DFT results

crystal & space group & system & theory & remark & surface energy [J/m²] \\
\hline
orthorhombic lead disulfide (PbS$_{2}$) & Pnnm, no. 58 & (001) facet, 10.9 Å film & WC & doubtful: it includes the strain energy of another functional's geometry & 0.3 \\
tetragonal CaZn$_{3}$Ga & I4mm, no. 107 & (100) facet, 8.3 Å film & r²SCAN+rVV10 & doubtful: it includes the strain energy of another functional's geometry & 1.2 \\
trigonal Si$_{4}$CGe$_{3}$ & P3m1, no. 156 & (11$\bar{2}$0) facet, 7.4 Å film & r²SCAN+rVV10 & doubtful: it includes the strain energy of another functional's geometry & 0.8 \\
orthorhombic Ta$_{2}$Al$_{3}$ & Fdd2, no. 43 & (100) facet, 9.1 Å film & BEEF-vdW & doubtful: it includes the strain energy of another functional's geometry & 1.8 \\
trigonal ordered AlP$_{0.25}$As$_{0.75}$ & P3m1, no. 156 & (11$\bar{2}$0) facet, 7.9 Å film & PET-OMat-S (machine-learned potential) & - & 0.7 \\
orthorhombic Hf$_{3}$Zr$_{6}$N & Cmc2$_{1}$, no. 36 & (110) facet, 8.3 Å film & optB88-vdW & doubtful: it includes the strain energy of another functional's geometry & 1.9 \\
hexagonal CaZnGe & P$\bar{6}$2m, no. 189 & (10$\bar{1}$0) facet, 6.0 Å film & r²SCAN & - & 1.2 \\
orthorhombic AcBr$_{2}$I & Cmcm, no. 63 & (010) facet, 12.2 Å film & HSE06 & - & 0.0 \\